Crystal  Symmetry  System  Functional  Remark  Result
ordered Al0.5Ga1.5S3  P1  -  r2SCAN+D3(BJ)-ATM  -  CBM effective mass 0.32 m_e
TaMo8  I4/mmm  sheared by +0.75% between the [001] and [100] axes  EAM (force field)  without LO-TO splitting  highest optical phonon frequency at Γ 252 cm^-1
silver aluminium oxide (AgAlO2)  I-42d  -  DFT-r2SCAN  -  volumetric mass density 5.475 g cm⁻³; average nearest-neighbor distance 1.920 Å; lattice constant a 4.981 Å; unit-cell edge length c 8.158 Å; shortest interatomic distance involving Ag 2.399 Å
Au4CuIn  C2/m  -  DFT-PBEsol  without LO-TO splitting  highest optical phonon frequency at Γ 172 cm^-1
ordered Mg0.5Zn0.5Pt3  Fm-3m  -  DFT (LDA)  -  vL (polycrystal) 4.537 km/s; transverse acoustic velocity vT in polycrystalline form 2.278 km/s; Debye temperature from elastic constants 311.9 K
CaGeTe2  Pm  -  evGW0@PBEsol  -  calculated min. direct gap 1.321 eV
SnHg3Se2Te2  Fmm2  -  MGGAC  -  calculated energy band gap 0.00 eV
RuNi3Al4  P4/mmm  -  OFR2  -  near-Fermi-level density of states (DOS, window half-width ≈ 0.2 eV) 0.471 states/eV per atom